Relaxed structures from a DFT study of these cases:
- an O vacancy with added F near the interface of Al-doped HfO2/SiO2 on Si(001)
- an O vacancy near the interface of Al-doped HfO2/SiO2 on Si(001)

They can include metastable forms and reference structures, such as a clean host or a free molecule. Learned potentials proposed many of the starting structures, and made any amorphous part.

A periodic cell (Al4FH4Hf30O129Si122, charge -1), relaxed in r2SCAN:
290
Lattice="10.8885 0 0 0 10.8885 0 1.0586 -0.7859 38.2747" pbc="T T T"
O 8.342 8.002 0.001
O 3.011 2.787 0.154
Si 9.426 9.182 0.282
Si 1.99 1.544 0.413
Si 9.992 4.237 0.479
Si 1.259 6.497 0.531
Si 6.482 0.751 0.555
Si 7.274 6.903 0.552
Si 4.836 9.917 0.648
Si 4.14 3.837 0.665
Si 0.267 2.603 1.689
Si 0.14 8.132 1.742
Si 8.351 10.77 1.691
Si 2.916 5.425 1.842
Si 8.444 5.356 1.846
Si 5.724 8.115 1.836
Si 3.03 10.845 1.801
Si 5.681 2.572 1.855
Si 9.756 1.262 3.041
Si 7.062 3.979 3.147
Si 1.591 9.465 3.07
Si 1.585 3.979 3.157
Si 4.315 6.773 3.157
Si 9.755 6.763 3.205
Si 7.099 9.43 3.213
Si 4.306 1.294 3.266
Si 0.241 -0.062 4.451
Si 5.709 -0.083 4.549
Si 8.443 2.634 4.481
Si 0.248 5.372 4.513
Si 5.694 5.377 4.487
Si 2.948 8.132 4.495
Si 2.947 2.673 4.567
Si 8.421 8.091 4.59
Si 1.582 1.291 5.881
Si 7.076 1.302 5.87
Si 4.342 4.038 5.876
Si 9.774 4.014 5.873
Si 1.617 6.743 5.86
Si 7.037 6.724 5.904
Si 4.318 9.462 5.893
Si 9.804 9.476 5.873
Si 8.436 -0.053 7.223
Si 0.247 2.668 7.248
Si 5.708 2.67 7.224
Si 2.994 5.406 7.223
Si 0.262 8.103 7.227
Si 2.966 -0.051 7.251
Si 8.419 5.373 7.254
Si 5.681 8.102 7.255
Si 4.351 1.319 8.605
Si 9.777 1.297 8.599
Si 1.641 4.046 8.582
Si 7.055 4.016 8.608
Si 4.327 6.747 8.618
Si 9.79 6.758 8.613
Si 1.601 9.463 8.598
Si 7.066 9.491 8.587
Si 11.128 -0.067 9.96
Si 5.729 -0.033 9.975
Si 8.418 2.646 9.952
Si 2.986 2.688 9.96
Si 0.307 5.41 9.961
Si 5.703 5.389 9.961
Si 2.965 8.122 9.955
Si 8.425 8.149 9.96
Si 9.829 3.995 11.246
Si 1.615 1.296 11.286
Si 4.355 4.037 11.34
Si 7.051 6.789 11.293
Si 4.326 9.489 11.287
Si 7.1 1.31 11.384
Si 1.638 6.795 11.371
Si 9.763 9.505 11.375
Si 8.504 5.416 12.521
Si 2.991 -0.027 12.65
Si 11.124 2.609 12.652
Si 5.731 2.691 12.71
Si 3.035 5.432 12.706
Si 5.652 8.14 12.663
Si 11.152 8.177 12.733
Si 8.437 -0.036 12.821
Si 1.624 4.016 13.908
Si 7.15 4.135 13.918
Si 4.363 1.306 14.042
Si 9.772 6.754 13.99
Si 4.377 6.769 14.145
Si 6.982 9.473 14.091
Si 1.628 9.562 14.086
Si 9.83 1.318 14.217
Si 10.969 5.151 15.225
Si 6.338 5.918 15.199
Si 7.968 7.663 15.172
Si 2.841 2.573 15.274
Si 8.664 3.051 15.326
Si 3.12 8.336 15.405
Si 5.352 10.564 15.449
Si 0.672 0.295 15.556
O 1.745 1.49 15.833
O 9.835 4.109 15.77
O 4.249 9.424 15.864
H 3.481 3.265 16.421
O 0.906 5.668 16.517
H 8.303 7.972 16.58
O 7.872 2.671 16.689
O 2.357 7.818 16.749
O 6.332 5.415 16.759
O 5.796 0.325 16.855
O 11.316 -0.285 17.057
Si 1.254 6.896 17.501
O 10.777 7.691 17.805
O 9.683 1.42 18.008
O 4.114 5.518 18.047
Si 8.301 2.205 18.186
Si 5.694 5.761 18.191
Si 6.028 0.191 18.467
Si 10.622 0.19 18.469
O 5.848 7.295 18.622
O 7.098 1.354 18.795
O 6.738 9.668 18.754
O 1.817 6.329 18.897
O 9.703 9.821 18.903
O 8.37 7.625 18.956
Si 9.864 8.224 19.03
O 8.501 3.433 19.209
O 6.295 4.807 19.333
Si 3.132 5.49 19.326
O 4.718 0.405 19.363
Si 6.919 8.214 19.398
O 2.865 3.936 19.604
O 0.688 0.594 19.7
Si 7.503 4.208 20.205
F 0.643 3.252 20.315
O 10.5 7.827 20.451
O 3.745 6.123 20.687
O 8.429 5.398 20.822
Si 2.146 3.238 20.875
O 9.391 0.973 21.024
O 6.738 8.175 21
O 6.649 0.287 21.314
Hf 4.623 0.708 21.335
Si 11.108 0.884 21.336
O 3.102 2.019 21.291
O 6.822 3.336 21.406
Si 8.133 0.464 21.849
O 11.332 10.202 21.948
O 2.081 4.328 22.128
O 1.905 7.827 22.224
O 3.771 10.096 22.194
Si 9.035 5.688 22.272
Hf 10.845 8.399 22.272
Hf 3.029 6.287 22.499
Al 7.503 8.454 22.497
O 8.615 9.87 22.527
O 10.592 5.468 22.578
O 8.862 7.289 22.708
O 7.937 1.321 23.264
O 5.088 1.621 23.265
Hf 6.697 2.963 23.347
O 8.108 4.768 23.277
Al 0.83 4.378 23.494
O 4.189 7.519 23.545
Hf 2.833 9.283 23.655
O 6.831 8.845 24.089
O 1.889 5.693 24.242
O 5.061 3.847 24.33
O 0.781 8.67 24.294
O 2.596 0.32 24.648
O 1.956 3.139 24.573
O 10.352 3.719 24.58
Hf 8.38 -0.35 24.652
O 10.166 0.451 24.671
Hf 3.751 2.14 24.741
Hf 8.714 4.979 25.236
Hf 11.162 1.972 25.302
O 6.88 6.096 25.308
Hf 5.495 7.818 25.269
O 7.446 3.337 25.36
O 3.897 9.183 25.447
O 10.131 6.235 25.807
O 7.456 0.755 25.893
O 4.253 6.197 25.973
Hf 10.938 8.113 26.046
O 9.165 9.196 26.002
Hf 5.664 4.655 26.147
Hf 2.426 5.173 26.074
O 4.386 1.218 26.442
O 3.789 3.691 26.615
Hf 2.913 -0.283 26.684
O 1.556 1.437 26.778
O 1.485 6.759 26.998
O 10.029 2.161 27.084
O 6.282 8.443 27.058
O 1.359 9.284 27.145
Hf 8.012 2.164 27.154
O 0.917 4.25 27.159
O 8.61 4.56 27.345
O 6.196 3.166 27.589
O 6.062 5.779 27.922
O 9.91 7.61 27.898
Hf 10.333 5.597 27.985
Hf 8.593 9.187 28.002
O 3.784 8.998 28.225
O 7.877 0.282 28.331
Hf 4.356 2.309 28.298
Hf 0.903 2.549 28.422
O 3.01 0.693 28.585
Hf 5.557 7.608 28.741
Hf 1.986 7.909 28.653
O 3.557 6.534 29.02
O 10.118 9.945 29.029
O 2.708 3.318 29.095
Hf 7.04 4.621 29.203
O 7.911 2.744 29.424
O 7.568 8.183 29.371
O 5.35 0.858 29.483
O 10.75 4.004 29.462
O 11.605 6.505 29.6
O 5.156 3.81 29.832
O 8.853 5.686 29.775
Hf 3.792 10.265 29.906
Hf 7.341 0.993 30.065
O 1.809 9.411 30.12
O 11.663 1.464 30.25
Hf 3.535 4.938 30.208
O 6.396 6.244 30.472
O 4.993 8.62 30.49
Hf 10.887 -0.461 30.702
Al 8.03 7.025 30.747
Hf 10.868 5.272 31.015
O 8.861 0.141 31.135
O 1.911 4.776 31.45
O 3.76 -0.123 31.802
O 6.509 0.24 31.823
O 3.992 6.067 31.812
Al 1.182 2.153 31.863
O 9.432 6.566 32.032
O 7.441 8.194 32.014
O 10.053 9.121 32.217
Hf 5.384 7.562 32.254
O 10.833 3.404 32.353
O 0.899 7.023 32.529
O 11.433 0.617 32.603
O 2.713 2.43 32.635
Si 5.099 -0.053 32.661
Hf 7.939 9.971 32.735
Si 10.344 7.657 32.883
O 7.248 3.403 33.13
Hf 2.505 5.971 33.239
O 6.236 6.009 33.226
O 3.477 7.948 33.346
O 5.607 9.419 33.259
O 5.068 1.325 33.488
O 4.659 3.873 33.541
O 9.129 1.367 33.594
Si 3.902 2.438 33.708
Si 6.16 4.51 33.746
Si 10.665 0.889 34.008
Si 10.922 3.664 34.017
Si 8.266 2.674 34.192
O 1.03 4.867 34.216
O 10.082 7.934 34.486
O 11.38 2.202 34.64
O 9.388 3.803 34.56
O 3.425 -0.482 34.68
O 7.585 -0.518 34.675
Si 3.184 8.809 34.701
O 10.656 -0.399 34.961
O 3.446 5.818 35
O 1.608 8.559 34.997
O 3.476 2.074 35.248
O 6.603 4.539 35.292
O 7.451 2.01 35.41
Si 10.996 8.956 35.415
Si 7.05 0.481 35.828
Si 3.853 0.598 35.844
O 4.047 8.184 35.915
O 5.443 0.42 36.15
Si 3.904 6.608 36.308
Si 6.384 4.93 36.817
O 5.308 6.121 36.938
O 10.842 8.871 37.016
O 2.905 0.231 37.126
O 7.832 0.205 37.226
H 10.397 2.899 37.538
O 7.764 5.422 37.47
O 2.817 6.51 37.49
H 5.603 8.808 37.51
O 5.878 3.613 37.581
O 1.278 4.564 38.27

A periodic cell (Al4FH4Hf30O129Si122, charge +1), relaxed in r2SCAN:
290
Lattice="10.8885 0 0 0 10.8885 0 1.0586 -0.7859 38.2747" pbc="T T T"
O 2.973 2.767 0.112
Si 9.389 9.162 0.294
Si 1.944 1.529 0.378
Si 9.943 4.216 0.444
Si 1.202 6.472 0.52
Si 7.238 6.893 0.516
Si 6.443 0.736 0.551
Si 4.801 9.901 0.622
Si 4.088 3.818 0.658
Si 0.212 2.576 1.653
Si 0.084 8.094 1.743
Si 8.3 10.743 1.689
Si 5.624 2.546 1.845
Si 8.389 5.329 1.81
Si 2.854 5.395 1.83
Si 5.674 8.086 1.804
Si 2.974 10.814 1.758
Si 9.706 1.237 3.019
Si 1.541 9.435 3.046
Si 1.52 3.943 3.136
Si 7.009 3.954 3.123
Si 4.261 6.745 3.132
Si 4.241 1.256 3.24
Si 9.689 6.722 3.191
Si 7.038 9.393 3.198
Si 0.183 10.789 4.423
Si 2.878 2.629 4.543
Si 8.38 2.598 4.457
Si 0.177 5.328 4.495
Si 5.629 5.339 4.461
Si 2.886 8.095 4.473
Si 5.638 10.764 4.529
Si 8.352 8.046 4.574
Si 7.008 1.26 5.845
Si 4.275 3.995 5.846
Si 1.547 6.702 5.834
Si 9.742 9.435 5.842
Si 1.513 1.245 5.858
Si 9.703 3.97 5.857
Si 6.965 6.677 5.885
Si 4.248 9.42 5.876
Si 2.887 -0.101 7.232
Si 8.367 -0.105 7.191
Si 5.632 2.622 7.199
Si 11.059 2.613 7.223
Si 8.339 5.319 7.236
Si 2.917 5.353 7.193
Si 5.603 8.048 7.234
Si 11.076 8.059 7.203
Si 9.698 1.243 8.575
Si 4.273 1.267 8.58
Si 1.566 3.986 8.55
Si 6.971 3.963 8.594
Si 4.241 6.69 8.594
Si 9.708 6.711 8.581
Si 1.524 9.412 8.585
Si 6.998 9.431 8.552
Si 5.654 -0.101 9.928
Si 11.039 -0.122 9.942
Si 2.908 2.632 9.94
Si 8.326 2.576 9.931
Si 5.603 5.331 9.944
Si 11.11 5.353 9.91
Si 2.884 8.06 9.94
Si 8.33 8.079 9.942
Si 9.734 3.953 11.192
Si 1.539 1.236 11.264
Si 4.265 3.979 11.337
Si 1.544 6.714 11.333
Si 6.94 6.726 11.286
Si 4.28 9.414 11.254
Si 9.664 9.443 11.345
Si 6.997 1.23 11.356
Si 8.378 5.327 12.489
Si 2.949 -0.105 12.594
Si 11.039 2.589 12.588
Si 5.636 2.606 12.693
Si 2.938 5.379 12.702
Si 5.559 8.071 12.697
Si 11.04 8.081 12.674
Si 8.305 -0.134 12.798
Si 1.519 3.975 13.902
Si 7.047 4.037 13.916
Si 9.616 6.692 13.933
Si 4.272 1.231 14.04
Si 1.596 9.426 13.962
Si 9.706 1.286 14.083
Si 4.261 6.702 14.183
Si 6.879 9.387 14.166
Si 0.587 0.22 15.214
Si 2.717 2.491 15.238
Si 10.815 5.12 15.155
Si 6.184 5.762 15.235
Si 7.833 7.522 15.229
Si 8.581 2.966 15.326
Si 3.002 8.271 15.475
Si 5.23 10.508 15.502
O 1.617 1.374 15.745
O 9.735 4.045 15.747
O 4.107 9.388 15.946
H 3.313 3.133 16.438
O 0.618 5.764 16.468
H 8.251 7.788 16.633
O 11.12 10.373 16.635
O 6.076 5.085 16.742
O 7.906 2.57 16.772
O 5.666 0.301 16.928
O 2.243 7.752 16.857
Si 1.118 6.809 17.556
Si 10.582 0.033 18.027
O 9.964 1.509 17.97
O 10.738 7.638 18.146
Si 8.45 2.052 18.199
Si 5.579 5.359 18.239
O 3.988 5.119 18.268
O 9.411 9.871 18.436
Si 6.112 0.074 18.466
O 5.917 6.875 18.632
O 7.488 0.88 18.719
O 6.369 9.393 18.718
O 1.62 5.974 18.84
Si 9.686 8.416 19.048
O 0.813 -0.069 19.245
O 6.214 4.357 19.341
O 8.301 7.703 19.348
O 8.495 3.133 19.406
Si 2.943 5.325 19.473
Si 6.679 8.005 19.465
O 5.101 0.64 19.602
O 2.635 3.856 20.153
Si 7.44 3.964 20.305
O 10.44 8.82 20.529
O 3.493 6.317 20.615
Si 11.091 10.409 20.675
O 8.245 5.298 20.785
O 9.755 0.475 20.857
O 6.277 8.001 21.019
O 7.149 -0.392 21.587
Hf 5.097 0.691 21.56
O 6.875 3.186 21.626
Si 2.762 3.362 21.679
Si 8.605 0.239 21.943
O 3.537 1.981 22.018
O 1.006 10.18 22.024
Si 8.834 5.93 22.125
O 4.024 10.141 22.14
F 1.252 3.191 22.224
O 10.509 5.971 22.193
O 8.609 7.552 22.295
Al 7.174 8.711 22.314
O 1.751 7.793 22.406
Hf 3.2 6.428 22.548
O 3.484 4.44 22.609
Hf 10.712 8.308 22.658
O 8.445 1.439 23.005
O 9.212 9.925 22.953
O 5.676 1.423 23.443
O 8.277 5.074 23.387
O 4.222 7.783 23.492
Hf 2.792 9.476 23.502
Hf 7.074 2.916 23.644
Al 11.125 5.563 23.81
O 6.697 8.924 23.968
O 1.895 5.872 24.212
Hf 3.951 2.105 24.438
O 0.774 9.115 24.357
O 2.718 0.463 24.518
O 5.33 3.68 24.526
O 10.226 6.999 24.485
O 10.687 1.182 24.561
Hf 9.107 0.172 24.712
O 10.434 4.393 24.904
O 2.377 3.359 24.979
Hf 5.465 8.068 25.214
O 6.843 6.404 25.366
O 3.829 9.335 25.396
O 7.806 1.38 25.518
O 7.668 3.853 25.472
Hf 8.677 5.664 25.467
Hf 11.431 2.662 25.557
O 4.275 6.308 25.814
Hf 11.004 8.277 26.032
Hf 2.552 5.204 26.061
O 9.426 9.606 26.096
Hf 5.712 4.803 26.195
O 4.359 1.455 26.348
Hf 2.935 -0.098 26.597
O 1.554 1.462 26.83
O 1.289 6.735 26.984
O 9.519 7.073 26.997
Hf 8.198 2.548 27.128
O 3.952 4.1 27.05
O 6.413 8.633 27.093
O 1.471 9.326 27.138
O 1.05 4.212 27.189
O 10.166 2.325 27.25
O 8.758 4.656 27.44
O 6.297 3.265 27.585
O 6.196 5.891 27.941
Hf 8.408 9.264 27.885
Hf 10.54 5.53 28.123
O 7.947 0.319 28.165
O 3.88 9.017 28.196
Hf 4.451 2.432 28.29
O 3.073 0.781 28.551
Hf 1.063 2.465 28.58
Hf 2.065 7.97 28.631
Hf 5.623 7.687 28.757
O 3.581 6.566 28.985
O 10.101 9.439 29.001
O 2.786 3.285 29.261
Hf 7.109 4.7 29.26
O 5.443 0.871 29.376
O 8.004 2.803 29.403
O 7.633 8.182 29.363
O 10.919 4.027 29.538
O 11.527 6.646 29.57
Hf 3.864 -0.569 29.843
O 5.256 3.858 29.845
O 8.953 5.718 29.845
Hf 7.405 1.028 29.954
O 1.878 9.42 30.061
O 11.637 1.322 30.243
Hf 3.622 4.993 30.221
O 6.457 6.283 30.498
O 5.059 8.678 30.476
Hf 10.827 -0.624 30.642
Al 8.095 7.064 30.792
O 8.897 0.084 30.961
Hf 10.919 5.315 31.128
O 1.97 4.914 31.419
O 3.82 -0.027 31.715
O 6.576 0.391 31.766
O 4.04 6.165 31.784
Al 1.16 2.037 31.867
O 7.474 8.238 32.02
O 9.439 6.562 32.117
O 10.037 9.116 32.223
O 10.872 3.385 32.268
Hf 5.428 7.627 32.279
O 0.907 7.074 32.513
Si 5.148 0.073 32.59
O 11.395 0.522 32.578
O 2.683 2.434 32.587
Hf 7.918 10.041 32.73
Si 10.348 7.672 32.938
O 7.206 3.439 33.102
Hf 2.551 6.04 33.231
O 6.228 6.058 33.247
O 5.679 9.544 33.169
O 5.078 1.428 33.433
O 3.528 8.014 33.352
O 9.099 1.361 33.496
O 4.596 3.951 33.465
Si 3.87 2.493 33.668
Si 6.12 4.544 33.736
Si 10.93 3.658 33.944
Si 10.626 0.863 33.976
Si 8.246 2.688 34.13
O 1.015 4.888 34.093
O 11.37 2.188 34.549
O 9.392 3.805 34.452
O 10.091 7.947 34.523
O 3.469 -0.435 34.634
O 7.588 -0.49 34.658
Si 3.185 8.868 34.709
O 1.598 8.642 34.949
O 10.593 -0.38 34.978
O 3.411 5.865 34.998
O 3.46 2.119 35.203
O 6.518 4.513 35.283
O 7.492 2.024 35.378
Si 10.993 8.988 35.449
Si 7.054 0.511 35.828
Si 3.849 0.648 35.821
O 4.007 8.217 35.932
O 5.443 0.485 36.105
Si 3.866 6.638 36.329
Si 6.336 4.928 36.815
O 5.273 6.134 36.924
O 10.864 8.879 37.038
O 2.879 0.244 37.067
O 7.815 0.215 37.219
O 7.733 5.42 37.421
H 10.354 2.881 37.496
O 2.769 6.511 37.488
H 5.6 8.81 37.474
O 5.834 3.616 37.581
O 1.229 4.546 38.227
O 9.362 7.21 38.23

A periodic cell (Al4FH4Hf30O129Si122, net moment 1 μB), relaxed in r2SCAN:
290
Lattice="10.8885 0 0 0 10.8885 0 1.0586 -0.7859 38.2747" pbc="T T T"
O 3 2.809 0.139
Si 9.414 9.211 0.284
Si 1.976 1.569 0.399
Si 9.979 4.258 0.457
Si 1.241 6.519 0.515
Si 7.268 6.932 0.536
Si 6.473 0.781 0.551
Si 4.831 9.943 0.628
Si 4.125 3.864 0.653
Si 0.252 2.624 1.671
Si 0.124 8.149 1.732
Si 8.335 10.792 1.688
Si 3.017 -0.027 1.776
Si 5.665 2.596 1.844
Si 2.897 5.446 1.827
Si 8.432 5.376 1.826
Si 5.712 8.137 1.817
Si 9.745 1.282 3.025
Si 1.582 9.48 3.049
Si 1.569 3.996 3.141
Si 7.051 3.998 3.129
Si 4.303 6.791 3.137
Si 4.29 1.308 3.247
Si 9.741 6.776 3.191
Si 7.083 9.446 3.202
Si 0.23 -0.05 4.426
Si 5.69 -0.07 4.534
Si 8.428 2.647 4.462
Si 2.929 2.684 4.547
Si 0.231 5.384 4.498
Si 5.678 5.391 4.464
Si 2.933 8.144 4.476
Si 8.404 8.101 4.574
Si 1.603 6.753 5.842
Si 9.794 9.486 5.847
Si 1.565 1.297 5.857
Si 7.062 1.312 5.851
Si 4.329 4.047 5.851
Si 9.757 4.022 5.856
Si 7.02 6.731 5.883
Si 4.301 9.471 5.875
Si 2.944 -0.046 7.229
Si 8.426 -0.049 7.195
Si 0.229 2.669 7.223
Si 5.691 2.679 7.201
Si 2.979 5.409 7.199
Si 8.398 5.377 7.233
Si 0.244 8.113 7.205
Si 5.662 8.105 7.233
Si 4.333 1.324 8.576
Si 9.76 1.3 8.578
Si 1.626 4.041 8.552
Si 7.036 4.02 8.592
Si 4.313 6.744 8.597
Si 9.769 6.763 8.584
Si 1.583 9.467 8.581
Si 7.059 9.487 8.552
Si 11.105 -0.065 9.942
Si 5.721 -0.034 9.924
Si 8.397 2.644 9.932
Si 2.972 2.69 9.936
Si 0.285 5.406 9.916
Si 2.948 8.116 9.93
Si 8.396 8.138 9.939
Si 5.682 5.388 9.951
Si 9.806 4.008 11.212
Si 4.343 9.475 11.233
Si 1.603 1.298 11.26
Si 7.068 1.302 11.349
Si 4.335 4.033 11.331
Si 1.616 6.77 11.328
Si 7.03 6.779 11.295
Si 9.732 9.497 11.342
Si 8.48 5.398 12.525
Si 3.016 -0.042 12.574
Si 11.113 2.64 12.608
Si 5.712 2.676 12.696
Si 3.009 5.43 12.693
Si 5.625 8.134 12.662
Si 11.117 8.139 12.67
Si 8.384 -0.056 12.782
Si 1.603 4.027 13.915
Si 7.119 4.116 13.929
Si 1.663 9.497 13.944
Si 4.342 1.282 14.017
Si 9.752 6.748 13.985
Si 9.785 1.332 14.108
Si 4.332 6.769 14.149
Si 6.948 9.46 14.107
Si 2.802 2.533 15.239
Si 10.946 5.16 15.241
Si 6.283 5.9 15.201
Si 7.933 7.633 15.174
Si 0.668 0.255 15.258
Si 8.658 3.033 15.317
Si 3.053 8.317 15.437
Si 5.293 10.541 15.451
O 1.692 1.429 15.748
O 9.819 4.098 15.756
O 4.173 9.42 15.897
H 3.414 3.173 16.429
O 0.796 5.669 16.599
H 8.274 7.91 16.593
O 7.947 2.631 16.733
O 11.28 10.367 16.675
O 6.229 5.401 16.762
O 2.275 7.797 16.799
O 5.742 0.317 16.859
Si 1.266 6.817 17.617
O 9.939 1.404 17.863
Si 10.586 -0.049 18.033
Si 8.478 2.047 18.144
O 10.816 7.541 18.196
O 4.209 4.987 18.291
Si 5.721 5.542 18.27
O 9.405 9.757 18.307
Si 6.06 0.146 18.443
O 7.409 0.998 18.683
O 5.724 7.06 18.799
O 6.417 9.495 18.762
O 1.968 6.161 18.914
Si 9.672 8.324 18.997
O 8.261 7.593 19.163
O 8.68 3.122 19.327
O 6.627 4.676 19.263
O 0.681 -0.142 19.351
O 4.876 0.675 19.403
Si 3.121 5.164 19.461
Si 6.726 8.109 19.501
O 2.521 3.677 19.788
Si 7.721 4.042 20.235
O 10.262 8.751 20.508
Si 10.83 10.353 20.743
O 9.578 0.523 20.847
O 8.755 5.171 20.819
O 3.797 5.745 20.814
O 6.577 8.174 21.1
F 0.908 2.235 21.249
O 6.826 0.216 21.261
Si 2.249 3.087 21.26
Hf 4.863 0.713 21.395
O 6.932 3.288 21.443
Si 8.294 0.389 21.822
O 3.425 2.175 21.881
O 0.704 10.029 22.113
O 3.915 10.094 22.082
O 1.951 4.364 22.225
O 1.973 7.624 22.232
Si 9.104 5.674 22.297
O 8.826 7.276 22.505
Al 7.505 8.468 22.507
Hf 3.17 6.189 22.627
O 8.679 9.839 22.579
Hf 10.927 8.146 22.683
O 10.677 5.743 22.758
O 8.226 1.396 23.111
O 5.425 1.46 23.324
O 8.187 4.784 23.295
Hf 6.844 2.935 23.414
O 4.328 7.54 23.535
Hf 3.023 9.256 23.617
Al 0.885 4.455 23.692
O 6.932 8.888 24.12
O 5.076 3.79 24.323
Hf 3.764 2.038 24.434
O 1.906 2.958 24.421
O 2.073 5.624 24.401
O 1.169 8.587 24.376
O 2.701 0.258 24.545
Hf 8.512 -0.33 24.637
O 10.315 0.47 24.631
O 10.367 3.781 24.598
Hf 8.744 5.076 25.299
O 6.944 6.142 25.308
Hf 5.614 7.894 25.327
Hf 11.166 2.025 25.377
O 7.496 3.404 25.373
O 4.043 9.252 25.44
O 7.54 0.855 25.779
O 10.203 6.31 25.758
O 4.367 6.332 25.98
Hf 10.888 8.222 26.008
Hf 5.692 4.678 26.143
O 9.193 9.372 26.103
O 4.293 1.441 26.302
Hf 2.546 5.408 26.318
Hf 2.958 -0.225 26.648
O 1.542 1.443 26.804
O 3.86 3.976 26.878
O 10.035 2.239 27.126
O 1.406 6.878 27.079
O 6.381 8.512 27.115
O 1.395 9.379 27.124
Hf 8.029 2.19 27.157
O 0.985 4.311 27.15
O 8.667 4.652 27.354
O 6.243 3.201 27.575
O 9.848 7.648 27.841
O 6.12 5.827 27.909
Hf 10.401 5.685 28.002
Hf 8.584 9.235 28.068
O 3.812 9.044 28.217
O 7.889 0.355 28.311
Hf 4.37 2.402 28.273
O 3.106 0.731 28.517
Hf 0.917 2.615 28.452
Hf 1.984 8.051 28.683
Hf 5.586 7.635 28.764
O 3.52 6.551 28.95
O 10.14 9.938 29.078
O 2.712 3.317 29.165
Hf 7.074 4.677 29.212
O 7.946 2.806 29.433
O 7.566 8.233 29.436
O 5.394 0.924 29.469
O 10.797 4.099 29.457
O 11.577 6.633 29.625
O 5.175 3.869 29.808
O 8.868 5.738 29.817
Hf 3.863 -0.545 29.893
Hf 7.367 1.063 30.075
O 1.848 9.522 30.133
Hf 3.548 4.991 30.205
O 11.658 1.517 30.251
O 6.394 6.286 30.466
O 4.992 8.661 30.487
Hf 10.9 -0.41 30.74
Al 8.029 7.065 30.797
Hf 10.871 5.363 31.037
O 8.872 0.192 31.134
O 1.915 4.852 31.439
O 3.781 -0.04 31.78
O 6.52 0.317 31.828
O 3.987 6.149 31.786
Al 1.175 2.218 31.865
O 7.432 8.243 32.047
O 9.425 6.623 32.074
O 10.051 9.18 32.242
O 10.829 3.473 32.344
Hf 5.375 7.631 32.276
O 11.782 7.085 32.532
O 11.429 0.682 32.612
O 2.704 2.492 32.633
Si 5.104 0.028 32.664
Hf 7.934 10.03 32.749
Si 10.341 7.717 32.914
O 7.233 3.458 33.124
Hf 2.508 6.03 33.236
O 6.224 6.066 33.218
O 5.607 9.496 33.255
O 3.478 8.011 33.35
O 5.068 1.404 33.488
O 4.638 3.944 33.522
O 9.122 1.429 33.59
Si 3.89 2.505 33.708
Si 6.145 4.566 33.74
Si 10.657 0.956 34.019
Si 10.911 3.733 34.011
Si 8.255 2.737 34.189
O 1.021 4.936 34.201
O 9.375 3.871 34.546
O 10.081 7.994 34.511
O 11.371 2.274 34.639
O 7.581 -0.458 34.677
O 3.436 -0.422 34.666
Si 3.181 8.872 34.707
O 10.649 -0.332 34.972
O 3.445 5.875 34.99
O 1.603 8.634 34.992
O 3.467 2.134 35.246
O 6.579 4.586 35.285
O 7.451 2.07 35.411
Si 10.994 9.024 35.432
Si 7.047 0.543 35.834
Si 3.849 0.657 35.84
O 4.035 8.236 35.92
O 5.439 0.483 36.146
Si 3.894 6.658 36.308
Si 6.366 4.97 36.813
O 5.296 6.166 36.938
O 10.846 8.929 37.029
O 2.891 0.269 37.106
O 7.829 0.256 37.225
H 10.384 2.918 37.517
O 7.754 5.452 37.455
O 2.799 6.545 37.48
H 5.614 8.84 37.487
O 5.859 3.649 37.57
O 1.266 4.585 38.246
O 9.395 7.245 38.255
